melt-quenched amorphous TaLaYSiOx (Ta:La:Y:Si = 48:30:13:9) by r2SCAN (remark: a learned potential made the glass) → static k value 19.1